Calculated properties

the gas-phase ligand exchange AlF3 + AlH(CH3)2 → AlHF2 + Al(CH3)2F was studied in CCSD(T)//ωB97X-D3(BJ) (remark: not checked against measurements), where its molar reaction enthalpy Δ$_{r}$H at T = 298 K equals -28.7 kJ/mol. Within ωB97M-V//PBE0-D3(BJ), the gas-phase reaction TiCp(NMe2)3 + SiH4 → TiCpH(NMe2)2 + SiH3(NMe2) (remark: not checked against measurements; a lower saddle may have been missed) is found to have a Δ‡H (one step, 298 K, from separated reactants) of 81.9 kJ/mol, a Gibbs free energy of activation at 298 K and 1 bar (one step, relative to separated reactants) of 136 kJ/mol, a Gibbs free energy of activation at 500 K and 1 bar (one step, relative to separated reactants) of 172 kJ/mol and a Gibbs free energy of activation at 700 K and 1 bar (one step, relative to separated reactants) of 208 kJ/mol.